DFT results

Compound, Space group, Case, Functional, Remark, Maximum zone-center phonon frequency (no LO-TO splitting) [cm⁻¹]
cubic perovskite cesium tin fluoride, -, -, PBE, without LO-TO splitting, 110
CoNiSi4, "P4/mmm, No. 123", -4.5% biaxial strain in the (001) plane, GFN1-xTB (tight binding), without LO-TO splitting, 375